AsRuSb in Pmn2_1 was studied in DFT (PBEsol) (remark: without LO-TO splitting), where its ω_max(Γ) equals 279 cm⁻¹.
CsAcF4 (cesium actinium fluoride) in P4/mmm (+3% uniaxial strain along [001], other dimensions held) was studied in r2SCAN meta-GGA, where its elastic strain energy equals 4.431 meV atom⁻¹ and its axial stress under uniaxial loading (tensile positive) equals 2.184 GPa.
Within rev-vdW-DF2, Mg2Ga2Se5 in P-3m1 is found to have a formation energy of -0.89 eV atom⁻¹.
Within evGW@r2SCAN, B3InN4 in Cm (+0.5% biaxial strain in the (001) plane) is found to have a calculated minimum vertical band gap of 1.990 eV.